Calculated properties

Formula  Space group  Theory  Remark  Formation energy [eV/atom]  experiment
cubic ZrO₂  -  GGA-PBE  doubtful: it includes the strain energy of another functional's geometry  -3.36  ZrO2 (baddeleyite, P21/c): formation enthalpy = -258.2 kcal/mol
RbZn₂BO₃H₂  R32  AM05  -  -1.33  -
SiC  P3m1  GGA-PBEsol  doubtful: it includes the strain energy of another functional's geometry  -0.03  SiC (phase not stated): formation enthalpy = -65.3 kJ/mol (298 K)
TaWSe2Te2  P3m1  r2SCAN+D3(BJ)  -  -0.47  -